Q: What does HSE06 ΔSCF on r2SCAN+rVV10 geometries give for a surface Hf atom (bonded to 6 O, and to N of the adsorbate; 3.2 Å below the adsorbate-free surface's top heavy atom) beside intact adsorbed NMe3 on a-HfO2 functionalized with OH at 6.7 groups/nm² (adsorption density 0.84 nm⁻²) (remark: its lab check passed, but had no case like this; one small patch, and a learned potential made the glass; its calibration, in a metal, may not carry over; less sure for a transition metal in a compound)?
A: The Hf 4f7/2 BE (vs. E_vac of the adsorbate-free surface, one-point calibration to experiment) is 20.77 eV.